{"compound": "MoNb", "space_group": "P4/nmm", "method": "PBEsol", "minimum optical phonon frequency ω_min at the Γ point (imaginary modes negative) [cm^-1]": 141.3}
{"compound": "scheelite-type LuO4V", "system": "La replacing vanadium (La_V), dopant: La, 12.5%", "method": "r2SCAN+D3(BJ)-ATM", "total magnetization of the cell [μ_B]": 2}
{"compound": "Hf4RhAu", "space_group": "P4/mmm", "system": "neutral Rh vacancy, 24-atom cell", "method": "mBEEF", "near-Fermi-level density of states (DOS, window half-width ≈ 0.4 eV) [states/eV per atom]": 0.596}
{"compound": "wurtzite MgSe", "space_group": "P63mc", "system": "Rh replacing Mg (Rh_Mg), 1 out of 24", "method": "r2SCAN", "substitutional energy [eV]": 3.94}